Calculated properties

According to GGA-PBE, HfNbCN [P3m1, trigonal] has a volume of 11.5 Å³ per atom.
According to GGA-PBE, TaNbMoP3 [P-6, hexagonal] has a density of states within about 0.2 eV of the Fermi level of 0.423 states/eV per atom.
According to TPSS, AgMo3 [Pm-3m, cubic] (in the unit cell of AgAl3) has a density of states within about 0.2 eV of the Fermi level of 0.646 states/eV per atom and a mean Fermi velocity of 5.961 10⁵ m/s.
According to PBE0, ordered AlAs0.5Sb0.5 [P-4m2, tetragonal] (at 3 GPa) has a calculated band gap of 1.97 eV.
At the GGA-PBEsol level, Hf2TiNbN4 [I-4m2, tetragonal] shows a density of states within about 0.2 eV of the Fermi level of 0.408 states/eV per atom, a shear modulus (Hill average) of 168.4 GPa, a Young's modulus (Hill average) of 424.4 GPa, an elastic constant C11 of 653.4 GPa, an elastic constant C12 of 118.0 GPa and an elastic constant C13 of 116.3 GPa.
According to r²SCAN, NaCl-type LaS (at 1.5 GPa) has a density of states within about 0.2 eV of the Fermi level of 0.538 states/eV per atom, a mean Fermi velocity of 7.408 10⁵ m/s, a Drude plasma energy (mean over directions) of 5.915 eV and a resistivity times mean free path, ρλ (mean over directions) of 11.14 10⁻¹⁶ Ω m².
According to GLLB-SC, zinc-blende ZnS [F-43m, cubic] has a calculated band gap of 3.77 eV. When it is measured, the band gap is 3.6 eV (β, 0 K).
At the GGA-PBEsol level, ScInAlN3 [P3m1] shows a hole mass (harmonic mean over directions) of 0.684 m_e, a shear modulus (Hill average) of 127.2 GPa, a Young's modulus (Hill average) of 318.4 GPa, an elastic constant C11 of 405.1 GPa and an elastic constant C12 of 134.3 GPa.